{"formula": "Si dangling-bond defect backed by Ge, O and Si, one each, near the interface of HfO2/SiO2 on Si0.75Ge0.25(001) strained to Si", "case": "0.6 Å into the Si0.75Ge0.25 from interface 1, the upper (001) face of Si0.75Ge0.25 against SiO2, total charge +1, reaction: Si-H + H in a bond of the channel → bare Si + H2", "xc": "r²SCAN", "remark": "one path at one site in one model; the same calculation in HSE06 missed its lab check", "energy of the reaction's starting state measured from an isolated uncharged dangling bond, H2 in vacuum and a hole at the Si0.75Ge0.25 valence-band top [eV]": -0.03, "transition-state energy relative to an isolated neutral dangling bond, gas-phase H2 and a hole at the valence-band maximum of Si0.75Ge0.25 [eV]": 0.80, "energy of the reaction end point, taking the isolated charge-neutral dangling bond plus H2(g) plus a hole at the Si0.75Ge0.25 VBM as zero [eV]": 0.04}